r²SCAN gives the (001) face of orthorhombic tantalum monoboride (space group Pnma, no. 62) an electron work function of 3.73 eV. In experiments on TaB (Cmcm), the work function is 2.9 eV.
a learned potential, on a structure that the potential relaxed and DFT didn't predicts that orthorhombic KBa2BiSe (space group Pnma, no. 62) has a mean atomic volume of the structure optimised with a machine-learned potential and not with DFT of 42.29 Å3/atom, a MLFF formation energy E_form of the MLFF-optimised structure without DFT re-optimisation of -1.361 eV/atom and a ΔE_MLIP vs. competing phases (MLIP-relaxed, not DFT-relaxed) of 114 meV atom⁻¹.
GW (G0W0@HSE06) gives rutile SnO2 (space group P42/mnm) (start: HSE06) a calculated energy band gap of 3.93 eV. Experimentally, SnO2 (P42/mnm) has a band gap of 3.47 eV (298 K).
HSE06 gives wurtzite BeS (space group P63mc) a calculated smallest direct band-gap energy Eg,dir of 6.24 eV.
r²SCAN predicts that tetragonal dihafnium silicide (space group I4/mcm, no. 140) has a heat of formation of -0.79 eV/atom. As measured, Hf2Si (I4/mcm) has a formation enthalpy of -190 kJ/mol (298 K).
HSE06 gives monoclinic MgZn5O6 (space group Cm, no. 8) a calculated energy band gap of 2.78 eV.
r²SCAN predicts that rhombohedral CsBe2Al7V2O18 (space group R-3m, no. 166) has a net spin moment of 0.00 μB per atom.
r2SCAN+rVV10 predicts that Bi23MoSe30S6 (space group Cm) has a G of 18 GPa and a Young's modulus E of 46 GPa.